## sapphire (Al2O3), Ca_Al-C_O, charge 0, spin 1/2, about C1 symmetry, nucleus: Al with 6 O at 1.84 to 2.02 Å, 2.56 Å from the atom with the most spin
DFT-HSE06 results
remark: this charge is never the stable one; the isotropic part lacks core polarization
²⁷Al principal hyperfine constant Aii (smallest in magnitude): 16.5 MHz
intermediate-magnitude principal value of the ²⁷Al hyperfine tensor: 17.3 MHz
²⁷Al principal hyperfine constant Aii (largest in magnitude): 21.0 MHz

## w-AlN, Zn_Al-Zn_Al, charge 0, spin 1, about Cs symmetry, nucleus: Al with 4 N at 1.87 to 1.90 Å, 1.87 Å from the atom with the most spin, mean of 2 alike
DFT-HSE06 results
remark: sensitive to the k-mesh; the isotropic part lacks core polarization
²⁷Al principal hyperfine constant Aii (smallest in magnitude): -12.1 MHz
intermediate-magnitude principal value of the ²⁷Al hyperfine tensor: -13.6 MHz
²⁷Al principal hyperfine constant Aii (largest in magnitude): -13.8 MHz